{"formula": "rhombohedral LiSrTeBr", "sg": "R-3m", "xc": "r2SCAN+rVV10", "energy spacing of the two uppermost valence bands [eV]": 0.00}
{"formula": "orthorhombic Sr2CeHgS5", "sg": "Cmc21", "xc": "r2SCAN+rVV10", "Ce 5d PDOS per atom integrated over occupied states": 2.2, "Ce 4f PDOS per atom integrated over occupied states": 1.0, "VBM-referenced center of mass of the occupied Ce 4f partial DOS [eV]": -1.20, "Hg 5d PDOS per atom integrated over occupied states": 9.9, "VBM-referenced center of mass of the occupied Hg 5d partial DOS [eV]": -6.44, "S 3p PDOS per atom integrated over occupied states": 4.9}
{"formula": "C23H27BrO4", "sg": "P1", "xc": "r2SCAN+rVV10", "average volume per atom [Å^3/atom]": 9.2}
{"formula": "cubic Y2Ni2O7", "sg": "Fd-3m", "xc": "r2SCAN+U", "electron density-of-states effective mass [mₑ]": 1.7, "effective density of states in the conduction band at 300 K [cm^-3]": 5.5e+19, "E_CB2 − E_CB1 [eV]": 0.00, "effective mass of holes [mₑ]": 1.9, "mh* (DOS) [mₑ]": 5.6, "VB effective density of states at 300 K [cm^-3]": 3.3e+20}
{"formula": "hexagonal ZrMn6Ge5Sb", "sg": "P-6m2", "xc": "r²SCAN", "mean Bader atomic volume of zirconium [Å3]": 14.3, "mean Bader atomic volume of manganese [Å3]": 11.6, "mean Bader atomic volume of germanium [Å3]": 17.6, "mean Bader atomic volume of antimony [Å3]": 20.0}
{"formula": "triclinic Hf2ON2", "sg": "P1", "xc": "r2SCAN with spin–orbit coupling", "spin splitting of the valence band [meV]": 23, "conduction-band spin splitting [meV]": 0.00, "SOC-induced spin-splitting parameter α (conduction band) [eV Å]": 0.06}
{"formula": "tetragonal TiAgAl2", "sg": "P4/mmm", "xc": "r²SCAN", "interband imaginary permittivity ε″ at 3 eV": 13, "interband imaginary permittivity ε″ at 5 eV": 12}
{"formula": "Ti6MnSn2", "sg": "P-62m", "xc": "r²SCAN", "elastic constant C11 [GPa]": 181, "elastic constant C12 [GPa]": 93.5, "elastic constant C13 [GPa]": 71.2, "elastic constant C33 [GPa]": 177, "elastic constant C44 [GPa]": 75.9}
{"formula": "monoclinic RbNaInBr3", "sg": "P21/m", "xc": "HSE06", "theoretical lowest direct bandgap [eV]": 3.74, "theoretical energy gap including spin-orbit interaction [eV]": 3.66}
{"formula": "trigonal CsRbNiH6", "sg": "P3m1", "xc": "HSE06", "theoretical lowest direct bandgap [eV]": 4.27, "theoretical energy gap including spin-orbit interaction [eV]": 4.20}
{"formula": "K3Hg2IrO6", "sg": "C2/m", "xc": "r²SCAN", "theoretical energy gap including spin-orbit interaction [eV]": 0.08}
{"formula": "Pd7InBi2As2", "sg": "C2/m", "xc": "r²SCAN", "σ_abs/V for a small spherical nanoparticle in water at λ = 400–700 nm [μm²/μm³]": 16, "σ_abs/V for a small spherical nanoparticle in water at λ = 700–1350 nm [μm²/μm³]": 3.2}